* adsorbate-free Pd (111) facet, surface Pd atom (bonded to 12 Pd; 2.2 Å below the surface's top heavy atom; one of 16 alike): r2SCAN+rVV10 shortest bond length Pd-Pd 2.74 Å, longest bond length Pd-Pd 2.76 Å